{"compound": "Hf3Ni2CuAl3", "space_group": "P-62m", "method": "r2SCAN meta-GGA", "interband imaginary permittivity ε″ at 3 eV": 16, "interband imaginary permittivity ε″ at 5 eV": 8.1}
{"compound": "MnSeO₃", "space_group": "Pnma, orthorhombic", "method": "r²SCAN+U", "mean Mn spin magnetic moment including the spin polarization it induces [μ_B]": 5}
{"compound": "YBiO4", "space_group": "C2/c", "method": "r2SCAN meta-GGA", "incompressibility [GPa]": 140}
{"compound": "Mn₅Si", "space_group": "Amm2, orthorhombic", "method": "r2SCAN meta-GGA", "d ln M/d ln V": 0.95, "modulus of hydrostatic compression [GPa]": 90.9}
{"compound": "LaAgAsF", "space_group": "P4/nmm, tetragonal", "method": "r2SCAN meta-GGA", "shortest La–F distance [Å]": 2.60, "shortest Ag–As distance [Å]": 2.75}
{"compound": "Mg₂Rh₃Sb", "space_group": "Cmmm, orthorhombic", "method": "r2SCAN meta-GGA", "reflectivity (450 nm) [%]": 46, "reflectivity (550 nm) [%]": 49, "reflectivity (633 nm) [%]": 49, "reflectivity (650 nm) [%]": 49}
{"compound": "Rb₅NbO₄F₂", "space_group": "Amm2, orthorhombic", "method": "r2SCAN meta-GGA", "Bader volume averaged over Rb sites [Å³]": 26.7, "Bader volume averaged over Nb sites [Å³]": 12.3, "Bader volume averaged over O sites [Å³]": 20.4, "Bader volume averaged over F sites [Å³]": 18.7}
{"compound": "Hf4CuAu", "space_group": "P4/mmm", "method": "r2SCAN meta-GGA", "D(E_F) with spin-orbit interaction [per eV per atom]": 0.39}
{"compound": "ordered YGaGe₀.₅Si₀.₅", "space_group": "Amm2, orthorhombic", "method": "r2SCAN meta-GGA", "ω_p [eV]": 4.32, "v_F,rms [×10⁵ m/s]": 6.93, "ρ·λ [×10⁻¹⁶ Ω m²]": 19.4, "smallest intraband plasma frequency [eV]": 3.37, "maximum plasma frequency [eV]": 4.92, "resistivity scaling figure of merit ρλ for the best axis [×10⁻¹⁶ Ω m²]": 14.5}
{"compound": "NbPd₂Pt₃", "space_group": "P2₁/m, monoclinic", "method": "r2SCAN meta-GGA", "average volume per atom [Å^3/atom]": 15.4}
{"compound": "CsSr₂Cl₅", "space_group": "Immm, orthorhombic", "method": "r²SCAN+rVV10", "energy above hull (E_hull) [meV atom⁻¹]": 28, "crystal binding energy relative to isolated atoms [eV/atom]": 4.18, "crystallographic density D_x [g cm⁻³]": 3.29}
{"compound": "ordered Hf₀.₂₅Ti₀.₇₅N", "space_group": "Cmmm, orthorhombic", "method": "r2SCAN meta-GGA", "density of states at the Fermi level [per eV per atom]": 0.41}
{"compound": "CaPtZn₂", "space_group": "Pnma, orthorhombic", "method": "r2SCAN meta-GGA", "mean Bader charge on calcium atoms [e]": 1.39, "mean Bader charge on platinum atoms [e]": -1.52, "mean Bader charge on zinc atoms [e]": 0.06}
{"compound": "Cs₂CaZn₂S₄", "space_group": "C2/m, monoclinic", "method": "r²SCAN+rVV10", "electron effective mass along b [m0]": 0.24, "effective mass of electrons at an angle of 2° to the crystallographic c axis [m0]": 0.60, "m_e* at 2° from the (100) plane normal [m0]": 0.84}
{"compound": "Bi₂ZnZrO₆", "space_group": "R3, rhombohedral", "method": "r²SCAN shifted to the HSE06 gap + SOC", "photon energy at which the direct absorption coefficient reaches 1 μm⁻¹ [eV]": 3.95, "computed energy difference ΔE (absorption onset minus band gap) [eV]": 0.13, "photon energy at which the direct absorption coefficient reaches 10 μm⁻¹ [eV]": 3.99, "direct optical absorption coefficient α at λ = 589 nm [per μm]": 0.00, "η_max of an ideal 0.5 μm thick solar cell (direct transitions only) [%]": 0.0}
{"compound": "NbRuSi", "space_group": "Ima2, orthorhombic", "method": "r2SCAN meta-GGA", "density of states at the Fermi level [per eV per atom]": 0.63}